DFT results

Ba2HfO4 (I4/mmm)
functional: r2SCAN
r2SCAN electronic dielectric constant: 4.07

InGaAsP (R3m), molybdenum at the indium position (MoIn)
functional: the study of a defect in HSE06 (with r²SCAN+rVV10's lattice and size correction)
HSE06 donor ionization energy: 0.21 eV
HSE06 depth of the defect's deepest level from the nearer band edge: 0.21 eV

Nb3Sb2Te5 (Pm-3m)
functional: r²SCANh
computed VBM–CBM gap: 0.99 eV

CaCd2Te3 (Cc), (22-1) slab
functional: r²SCAN+rVV10
surface energy σ: 0.42 J/m^2

In3Ga5O12 (Ia-3d), silver interstitial (Ag_i)
functional: a hydrogen-like model (on r²SCAN's band mass)
remark: a hydrogen-like estimate
depth of the donor charge transition level from the CBM: 0.01 eV

PrIrSn2 (Immm)
functional: r2SCAN
remark: 4f moments left out
magnetic moment: 0.00 μB/atom

ZnGaSnSb3 (C2221)
functional: r²SCAN+rVV10
shear modulus: 29 GPa
elastic modulus (E): 74 GPa

Ba6Mg23 (Fm-3m), (100) slab
functional: RPBE
adsorption energy of atomic nitrogen at the GGA-RPBE level: -0.97 eV